{"formula": "ordered In0.5Ga0.5N", "sg": "P3m1, trigonal", "xc": "GFN1-xTB (tight binding)", "G_Hill [GPa]": 37.67, "polycrystalline Young's modulus (Hill) [GPa]": 98.62, "elastic stiffness coefficient c11 [GPa]": 137.0, "elastic stiffness coefficient c12 [GPa]": 59.60, "elastic stiffness coefficient c13 [GPa]": 54.58, "elastic stiffness coefficient c33 [GPa]": 165.4}
{"formula": "ordered Sn1.5Ge0.5C", "sg": "P3m1, trigonal", "case": "at 2 GPa", "xc": "PBEsol", "mean density of states in a window of roughly ±0.2 eV centred on EF [states/eV per atom]": 0.241}
{"formula": "intermetallic IrCu3Al8", "sg": "C222, orthorhombic", "xc": "r2SCAN", "calculated electronic band gap [eV]": 0.0}
{"formula": "MgHfO3", "sg": "P4mm", "xc": "PBE", "CBM effective mass [m0]": 0.41}